Simulation summary

Crystal  Symmetry  System  Method  Theoretical band gap Eg [eV]
ScInN₂  P3m1  (0001)-plane biaxial strain: -1.5%  DFT (PBEsol)  1.44